DFT results

ordered NbAs0.25P0.75 [C2], O-for-P substitution (O_P) (site 2 of 2), dopant: O, 16.7%
functional: rSCAN
near-Fermi-level density of states (DOS, window half-width ≈ 0.4 eV): 0.332 states/eV per atom

CoNiSi4 [I4_1/amd]
functional: DFT-PBE
near-Fermi-level density of states (DOS, window half-width ≈ 0.4 eV): 0.203 states/eV per atom

GeSi3C3Sn [P3m1], neutral Si vacancy defect (v_Si) (next to 4 C), supercell size: 32 atoms
functional: GFN1-xTB (tight binding)
near-Fermi-level density of states (DOS, window half-width ≈ 0.4 eV): 0.190 states/eV per atom

TaMoS2Se2 [P3m1], neutral Ta on the Mo site (Ta_Mo), supercell size: 24 atoms
functional: DFT (LDA)
near-Fermi-level density of states (DOS, window half-width ≈ 0.4 eV): 0.474 states/eV per atom